Simulation summary

Task: estimate the HSE06 at r2SCAN's lattice result for a nearest-neighbor N_O–Ta_Hf pair in ordered Hf0.5Zr0.5O2 (Pc, monoclinic) (polar o-phase, alternating Hf/Zr (001) layers, q = 0, 4-coordinate O site, defect point group C1).
Answer: N–Ta bond length at the defect 1.966 Å